{"formula": "Ru(O2CH)2⁻(g) → Ru(O2CH)(g) + O2CH⁻(g)", "xc": "ωB97M-V//ωB97X-D3(BJ)", "remark": "not checked against measurements; a ground state's spin is unsure", "dissociation energy at 0 K [eV]": 2.42}
{"formula": "ZrCl2(NH2)2⁻(g) → ZrCl2(NH2)(g) + NH2⁻(g)", "xc": "ωB97M-V//ωB97X-D3(BJ)", "remark": "not checked against measurements", "dissociation energy at 0 K [eV]": 4.07}
{"formula": "reaction TiHF2⁺(g) → TiF2⁺(g) + H(g)", "xc": "ωB97M-V//ωB97X-D3(BJ)", "remark": "not checked against measurements", "dissociation energy at 0 K [eV]": 1.59}
{"formula": "the gas-phase dissociation NiCl2(NMe3)⁻ → NiCl2⁻ + NMe3", "xc": "ωB97M-V//ωB97X-D3(BJ)", "remark": "not checked against measurements", "dissociation energy at 0 K [eV]": 0.38}
{"formula": "the gas-phase dissociation HfCl3(NC4H8)⁺ → HfCl2(NC4H8)⁺ + Cl", "case": "ligand: pyrrolidino", "xc": "ωB97M-V//ωB97X-D3(BJ)", "remark": "not checked against measurements", "dissociation energy at 0 K [eV]": 3.78}
{"formula": "gas-phase dissociation AsHMe2⁺ → AsHMe⁺ + CH3", "xc": "ωB97M-V//ωB97X-D3(BJ)", "remark": "not checked against measurements", "dissociation energy at 0 K [eV]": 2.74}
{"formula": "gas-phase dissociation In(NEtMe)3⁺ → In(NEtMe)2 + NEtMe⁺ (rearranged)", "xc": "ωB97M-V//ωB97X-D3(BJ)", "remark": "not checked against measurements", "dissociation energy at 0 K [eV]": 0.79}
{"formula": "gas-phase dissociation Ta(allyl)Cl4⁻ → Ta(allyl)Cl3⁻ + Cl", "xc": "ωB97M-V//ωB97X-D3(BJ)", "remark": "not checked against measurements", "dissociation energy at 0 K [eV]": 3.63}